Ga2CuSr [Cmcm, #63] was studied in r²SCAN, where its average volume of strontium atoms by Bader partitioning equals 20.2 Å3, its average volume of copper atoms by Bader partitioning equals 17.2 Å3 and its average volume of gallium atoms by Bader partitioning equals 23.1 Å3.
Within r²SCAN, AlHf4AsN2 [P-6m2, #187] is found to have an average volume of hafnium atoms by Bader partitioning of 13.7 Å3, an average volume of aluminum atoms by Bader partitioning of 23.1 Å3, an average volume of arsenic atoms by Bader partitioning of 21.3 Å3 and an average volume of nitrogen atoms by Bader partitioning of 12.3 Å3.
PtFeMn2 [I-4m2, #119] was studied in r²SCAN, where its average volume of manganese atoms by Bader partitioning equals 11.3 Å3, its average volume of iron atoms by Bader partitioning equals 12.1 Å3 and its average volume of platinum atoms by Bader partitioning equals 20.5 Å3.
Within r²SCAN, La2NSe [R-3m, #166] is found to have an average volume of lanthanum atoms by Bader partitioning of 21.9 Å3, an average volume of nitrogen atoms by Bader partitioning of 17.9 Å3 and an average volume of selenium atoms by Bader partitioning of 30.6 Å3.
PtFr2Po2 [Immm, #71] was studied in r2SCAN+rVV10, where its average volume of francium atoms by Bader partitioning equals 44.0 Å3, its average volume of platinum atoms by Bader partitioning equals 30.1 Å3 and its average volume of polonium atoms by Bader partitioning equals 44.3 Å3.
Within r²SCAN, Y3WB7 [Cmcm] is found to have an average volume of yttrium atoms by Bader partitioning of 13.7 Å3, an average volume of tungsten atoms by Bader partitioning of 13.9 Å3 and an average volume of boron atoms by Bader partitioning of 10.9 Å3.
VMoTe4 [Cm] was studied in r2SCAN+rVV10, where its average volume of vanadium atoms by Bader partitioning equals 11.0 Å3, its average volume of molybdenum atoms by Bader partitioning equals 16.1 Å3 and its average volume of tellurium atoms by Bader partitioning equals 30.6 Å3.
AlGa2Ti9 [P4/mmm, #123] was studied in r²SCAN, where its average volume of titanium atoms by Bader partitioning equals 14.2 Å3, its average volume of gallium atoms by Bader partitioning equals 23.0 Å3 and its average volume of aluminum atoms by Bader partitioning equals 22.2 Å3.
Within r²SCAN, EuNa3F6 [R-3, #148] is found to have an average volume of sodium atoms by Bader partitioning of 8.2 Å3, an average volume of europium atoms by Bader partitioning of 15.8 Å3 and an average volume of fluorine atoms by Bader partitioning of 18.1 Å3.
RuLaO4F [C2/m, #12] was studied in r²SCAN, where its average volume of lanthanum atoms by Bader partitioning equals 18.0 Å3, its average volume of ruthenium atoms by Bader partitioning equals 13.3 Å3, its average volume of oxygen atoms by Bader partitioning equals 17.3 Å3 and its average volume of fluorine atoms by Bader partitioning equals 17.4 Å3.
TbTlP2Se6 [P21, #4] was studied in r2SCAN+rVV10, where its average volume of thallium atoms by Bader partitioning equals 29.6 Å3, its average volume of terbium atoms by Bader partitioning equals 17.2 Å3, its average volume of phosphorus atoms by Bader partitioning equals 14.7 Å3 and its average volume of selenium atoms by Bader partitioning equals 30.5 Å3.
Zn12Ag5Sr2 [R-3m, #166] was studied in r²SCAN, where its average volume of strontium atoms by Bader partitioning equals 18.7 Å3, its average volume of silver atoms by Bader partitioning equals 18.8 Å3 and its average volume of zinc atoms by Bader partitioning equals 17.0 Å3.